First-principles data

crystal, system, functional, remark, E_VBM − E_vac (top side) [eV], conduction band minimum relative to the top vacuum level [eV]
"WS2 (4 layers, stacking AbA/BaB/AbA/BaB)", "bottom-up stacking notation, uppercase anions", LDA, not checked against measurements, -5.326, -4.339
a 5-layer stack of MoS2 in AbA BcB CaC BcB AbA stacking, "sites lettered from the bottom, anions in capitals", optB86b-vdW, not checked against measurements, -5.414, -4.445